Calculated properties

Formula & Case & Functional & Remark & Result \\
\hline
added chlorine atom in amorphous Ta$_{75}$Si$_{25}$ & single cell, most stable site, Ta neighbors at 2.39, 2.44, 2.51, 2.51, 2.60, 2.80 Å, ZPE not included & RPBE on rescaled r2SCAN geometries & not checked against measurements; a most stable site has a host atom moved to another place, and a lower one may have been missed; a learned potential made the glass & solution energy E$_{sol}$ at the lowest-energy site (per atom, referenced to Cl$_2$ gas) 1.41 eV \\
added oxygen atom in amorphous NbN & 1 cell, minimum-energy site, neighbor distances d(Nb) = 2.16, 2.20, 2.25, 2.33 Å, excl. ZPE & PBEsol on rescaled r2SCAN geometries & not checked against measurements; a learned potential made the glass & solution energy per atom at the most stable site relative to triplet O$_2$ gas -4.12 eV \\
added sulfur atom in amorphous Ta$_4$N$_5$ & 1 cell, minimum-energy site, neighbor distances d(Ta) = 2.38, 2.46, 2.53, 2.90 Å, excl. ZPE & RPBE on rescaled r2SCAN geometries & not checked against measurements; a most stable site has a host atom moved to another place, and a lower one may have been missed; a learned potential made the glass & solution energy per atom at the most stable site relative to triplet S$_2$ gas -0.83 eV \\
an extra O atom in amorphous ZrB2 & in one cell, at the most stable site, with nearby atoms Zr 2.07, Zr 2.08, Zr 2.08, Zr 2.10 Å away, without zero-point energy & PBEsol on rescaled r2SCAN geometries & not checked against measurements; a cell of the glass isn't fully settled; a learned potential made the glass & solution energy per atom at the most stable site relative to triplet O$_2$ gas -3.83 eV \\